Calculations on the neutral V_Nb defect (site 1 of 3) in Nb7SrO9 (P4/mmm) (34-atom cell) with PBEsol+DMFT yield a maximum long-time d-shell magnetic moment in the paramagnetic phase of 0.067 Bohr magnetons and a highest instantaneous on-site magnetic moment of the d electrons of 1.561 Bohr magnetons.